Simulation summary

| formula | system | method | remark | shortest N_ads–As_surf bond distance [Å] | maximum change in Hf–N bond length upon adsorption [Å] | maximum change in C–N bond length upon adsorption [Å] |
|---|---|---|---|---|---|---|
| Hf(NMe2)4 adsorbed on GaAs(100)-(2×2), ending in As-S pairs | undissociated, 0.78 molecules/nm² | r²SCAN+rVV10 | a bond of the surface opens | 2.02 | 0.243 | 0.021 |